{"formula": "calcium silver aluminum germanide Ca3AgAl3Ge2", "sg": "P-62m, hexagonal", "xc": "r2SCAN meta-GGA", "unscreened Drude plasma energy [eV]": 2.66, "unscreened plasma energy (minimum over polarisation directions) [eV]": 2.58, "lowest plasmon frequency [eV]": 13.91, "solar absorptance at zero transmittance [%]": 45, "T_vis of a 10 nm film [%]": 16, "spectral width of the hyperbolic regime [eV]": 0.00}
{"formula": "Pt3AuB", "sg": "R-3m", "xc": "r2SCAN meta-GGA", "minimum Pt–B interatomic distance [Å]": 2.15, "minimum Pt–Au interatomic distance [Å]": 2.82}
{"formula": "PbY2O5", "sg": "Pbam", "xc": "r2SCAN + spin-orbit coupling", "valence-band spin-splitting energy [meV]": 0.00, "spin-splitting parameter α of the valence band [eV Å]": 0.00, "spin-orbit-induced spin splitting in the conduction band [meV]": 0.00, "conduction-band spin-splitting coefficient α [eV Å]": 0.00}
{"formula": "RbAgZnCl4", "sg": "P21/m", "xc": "r2SCAN+rVV10", "minimum Zn–Cl interatomic distance [Å]": 2.23, "minimum Ag–Cl interatomic distance [Å]": 2.56, "minimum Rb–Cl interatomic distance [Å]": 3.21}
{"formula": "ScMgCu2 intermetallic", "sg": "Fm-3m, cubic", "xc": "r2SCAN meta-GGA", "bulk modulus B0 [GPa]": 88}
{"formula": "Ti2FeCo", "sg": "Fm-3m", "xc": "r2SCAN meta-GGA", "lightness (L*)": 78, "a*": 1, "CIELAB b*": 2, "CIE 1976 a,b chroma": 2}
{"formula": "lutetium osmium boride LuOsB4", "sg": "Pbam, orthorhombic", "xc": "r2SCAN meta-GGA", "n(B 2p) per atom summed over filled states": 2.5, "barycentre of the filled part of the B 2p band referenced to the Fermi energy [eV]": -5.47}
{"formula": "Ca3Pd2Ag intermetallic", "sg": "Cmmm, orthorhombic", "xc": "r2SCAN meta-GGA", "average Bader charge of Ca [e]": 1.34, "average Bader charge of Pd [e]": -1.46, "average Bader charge of Ag [e]": -1.09}
{"formula": "vanadium gallium aluminum nitride V4GaAlN2", "sg": "P-6m2, hexagonal", "xc": "r2SCAN meta-GGA", "average volume per atom [A^3/atom]": 11.6}
{"formula": "MoPd6Ga intermetallic", "sg": "P4/mmm, tetragonal", "xc": "r2SCAN meta-GGA", "n(Mo 4d) per atom summed over filled states": 5.0, "barycentre of the filled part of the Mo 4d band referenced to the Fermi energy [eV]": -3.03, "n(Pd 4d) per atom summed over filled states": 9.2, "barycentre of the filled part of the Pd 4d band referenced to the Fermi energy [eV]": -3.30, "n(Ga 4s) per atom summed over filled states": 1.2, "barycentre of the filled part of the Ga 4s band referenced to the Fermi energy [eV]": -6.70}
{"formula": "magnesium manganese iron phosphide MgMn3Fe3P4", "sg": "P-6m2, hexagonal", "xc": "r2SCAN meta-GGA", "Vzz at the Mg nucleus [×10²¹ V/m²]": 0.01, "Vzz at the Mn nucleus [×10²¹ V/m²]": -4.53, "η of the EFG at Mn": 0.07, "magnitude of e²qQ/h at the Mn site [MHz]": 36.1, "max. NQR freq. (Mn) [MHz]": 10.8, "Vzz at the Fe nucleus [×10²¹ V/m²]": 4.45}
{"formula": "Ni4Pd2Pt intermetallic", "sg": "Cmmm, orthorhombic", "xc": "r2SCAN meta-GGA", "magnitude of the Ni spin magnetic moment with spin-orbit coupling [μB]": 0.88, "magnitude of the Pd spin magnetic moment with spin-orbit coupling [μB]": 0.21, "magnitude of the Pt spin magnetic moment with spin-orbit coupling [μB]": 0.24, "total spin magnetic moment with spin-orbit coupling [μB per formula unit]": 3.86}
{"formula": "calcium iron phosphide Ca2Fe6P5", "sg": "I4/mmm, tetragonal", "xc": "r2SCAN meta-GGA", "DOS at EF [per eV per atom]": 0.35}
{"formula": "C4H8Br2CuN2O4", "sg": "C2/c, monoclinic", "xc": "r2SCAN+rVV10", "magnitude of e²qQ/h at the Cu site [MHz]": 62.5, "max. NQR freq. (Cu) [MHz]": 31.6, "Vzz at the Br nucleus [×10²¹ V/m²]": 26.4, "η of the EFG at Br": 0.10, "magnitude of e²qQ/h at the Br site [MHz]": 197, "max. NQR freq. (Br) [MHz]": 98.6}
{"formula": "YGa2Si", "sg": "P4/mmm", "xc": "r2SCAN meta-GGA", "spectral width of the hyperbolic regime [eV]": 0.00, "average imaginary part of the interband relative permittivity (800–2500 nm)": 50}
{"formula": "BeS", "sg": "P-3m1", "xc": "r2SCAN+rVV10 shifted to the HSE06 gap", "RI at 589 nm (polarization ⊥ c)": 2.20, "refractive index for 589 nm light polarised parallel to the c-axis": 2.18}